La3AuAg3 (Imm2), (100) surface, 9.3 Å film
functional: HSE06
remark: doubtful: it includes the strain energy of another functional's geometry
surface energy σ: 0.83 J/m2

Ta5Mo4Pt (110) (P4/mmm, tetragonal), 6.8 Å thick
functional: EAM (force field)
surface energy σ: 2.12 J/m2

RuIr2Cu2Al4 (I-4m2), (100) surface, 4.0 Å film
functional: HSE06
remark: doubtful: it includes the strain energy of another functional's geometry
surface energy σ: 0.85 J/m2

SrNiGe2 (100) (Cmmm, orthorhombic), 8.3 Å thick
functional: HSEsol
remark: doubtful: it includes the strain energy of another functional's geometry
surface energy σ: 1.03 J/m2

MnCr2TaO8 (010) (Cmmm, orthorhombic), 9.6 Å thick
functional: r2SCAN
remark: not the ground state
surface energy σ: 0.97 J/m2

V2Ti2O7 (010) (P-1, triclinic), 5.0 Å thick
functional: r²SCAN+rVV10
remark: doubtful: it includes the strain energy of another functional's geometry
surface energy σ: 0.99 J/m2

NbV4Pt5 (101) (P4/mmm, tetragonal), 10.7 Å thick
functional: MACE-MPA-0 (machine-learned potential)
surface energy σ: 2.32 J/m2

AuZn5 (100) (P2_1/m, monoclinic), 7.7 Å thick
functional: HSEsol
remark: doubtful: it includes the strain energy of another functional's geometry
surface energy σ: 1.20 J/m2

TiMo3 (110) (Fm-3m, cubic), 11.0 Å thick
functional: EAM (force field)
surface energy σ: 1.94 J/m2

MgLa2Y (100) (C2/m, monoclinic), 5.2 Å thick
functional: r2SCAN
surface energy σ: 0.81 J/m2

CaLaS2 (110) (P4/mmm, tetragonal), 11.5 Å thick
functional: r2SCAN
surface energy σ: 0.61 J/m2

Y3Co (001) (Pnma, orthorhombic), 12.3 Å thick
functional: HSE06
remark: doubtful: it includes the strain energy of another functional's geometry
surface energy σ: 1.16 J/m2